First-principles data

CsBaBiThO6 (F-43m), substrate: MgO(001); r2SCAN; misfit strain for the best simple lattice match to MgO(001) 4.7 %; in-plane strain for the best match to the MgO(001) substrate without symmetry breaking 4.7 %; misfit strain ε on the MgO(001) substrate (optimal simple match with symmetry preserved) 4.7 %; minimum coincidence cell area A_min on MgO(001) for misfit up to 2% 80 Å²
ThPd2Al3 (P6/mmm); r2SCAN; formation enthalpy -0.90 eV per atom
Rb2SeO3 (P-3m1); r2SCAN+rVV10; computed Eg^dir 4.91 eV
TiCoSi (P-62m); r2SCAN; density 5.81 g/cc; decomposition energy ΔEd (compound minus competing phases) 22 meV/atom; E_coh 5.43 eV per atom; electronic DOS g(EF) 0.39 per eV per atom
ordered W0.25Mo0.75O3 (Pm); r2SCAN; density 5.31 g/cc; decomposition energy ΔEd (compound minus competing phases) 42 meV/atom; E_coh 5.77 eV per atom
Cr2GaN (P63/mmc); r2SCAN; compression modulus 152 GPa
strontium thioindate (Cmcm); HSE06; computed band-gap energy 1.77 eV
TaNiAl (Cmcm); r2SCAN; density 10.66 g/cc; decomposition energy ΔEd (compound minus competing phases) -1 meV/atom; E_coh 5.89 eV per atom; electronic DOS g(EF) 0.48 per eV per atom